Simulation summary

Calculations on the reaction N-[C4H8O]* + Hf(NEtMe)4 → N-Hf(NEtMe)3* + [C4H8O]NEtMe* (Hf(NEtMe)4 = tetrakis(ethylmethylamido)hafnium) at a full inhibitor layer of butanal (bound by butanal → C4H8O*; 0.9 per nm²) on a-Si$_{3}$N$_{4}$ surface bearing 4.3 NH$_{2}$ groups and 4.3 NH groups per nm² (1.16 nm² surface unit cell, gas-phase pressure of 10 Pa) with transition-state theory on rev-vdW-DF2//r2SCAN+rVV10 (remark: not checked against measurements; an unconfirmed saddle; crowded by its periodic images; its edge-sharing tetrahedra may be unusually reactive; one patch of a glass that a learned potential made; the slab has a lower form; with estimated vibrations) yield a log10 of the rate constant from the adsorbed state in s⁻¹ at 250 °C of -13.9.
Calculations on Cl⁺ fragment ion production via e⁻ + ZrH$_{3}$Cl → ZrH$_{3}$ + Cl⁺ + 2e⁻ in the gas phase with PBE0-D3(BJ)//ωB97X-D3(BJ) (remark: not checked against measurements) yield a thermochemical threshold E$_{th}$(0 K) of 18.20 eV.
Calculations on Gd-doped polar orthorhombic Hf$_{0.5}$Zr$_{0.5}$O$_{2}$ (Pca2₁) with Gd on 6.25% of cation sites and charge-compensating vacancies on 1.56% of O sites ((111) epitaxial film, biaxial strain of +1%, alloy modelled by one Hf$_{15}$Zr$_{15}$Gd$_{2}$O$_{63}$ SQS, spatially uniform switching via a tetragonal structure) with DFT (LDA) (remark: not checked against measurements; the tetragonal structure is distorted) yield a ferroelectric switching barrier of 41.2 meV per formula unit, an energy difference between the reversed and initial states at fixed dopant positions of 16.4 meV per formula unit and a c-axis spontaneous polarization, half the polarization change on switching of 49.0 μC cm⁻².
Calculations on a Zn atom (bonded to 4 O; 2.51 Å from the defect) at interstitial H (charge +1; as a hydroxyl; nearest metals Zn at 2.5 Å, In at 2.6 Å, Ga at 2.7 Å, In at 2.8 Å and Zn at 2.9 Å) in a-InGaZnO (In:Ga:Zn = 1:1:4) with HSE06 on r2SCAN geometries (remark: such values missed their lab check; a learned potential made the glass) yield a ⁶⁷Zn quadrupole coupling C_Q (eQV_zz/h) of -16.2 MHz.
Calculations on thermal ALD of Rh on Rh(111) from Rh(MeCp)(chd), then HI, then H2 (doses: 10 Pa for 2 s then 100 Pa for 10 s then 100 Pa for 10 s, with 5 s purges, chd: 1,3-cyclohexadiene) with a mean-field microkinetic model on rev-vdW-DF2 (worse than guessing on published processes) (remark: this model missed its lab check; the model has no sink for the precursor's carbon, so any that stays limits growth; no growth of Rh, with solid C favoured; that may be false, as this functional puts deposition too far uphill) yield a net Rh deposition per ALD cycle at 100 °C of 0.00 atoms/nm² and a net Rh deposition per ALD cycle at 200 °C of 0.00 atoms/nm².
Calculations on an O atom (bonded to 2 In and 1 Zn at 1.89 to 2.11 Å) in a-InGaZnO (In:Ga:Zn = 3:1:2) (no defects, quench #1) with HSE06 on r2SCAN geometries (remark: such values missed their lab check; a learned potential made the glass) yield a ¹⁷O QCC (C_Q) of 3.61 MHz.
Calculations on a neutral Ti vacancy in TiC (Fm-3m) (reconstructed, with host C displaced off the lattice sites, removed Ti referred to the pure element) with r2SCAN+rVV10 on rescaled r2SCAN geometries (remark: not checked against measurements) yield a formation energy E$_{f}$ of 6.7 eV.
Calculations on the etch step *WF2 + *F → WF3(g) (the W is an adatom, and takes F from the terrace) on F-covered W(110) (3.5 F atoms per nm² on the terrace) (surface unit cell of 1.13 nm²) with r2SCAN+rVV10 yield a zero-point vibrational energy correction to the activation barrier of -0.02 eV.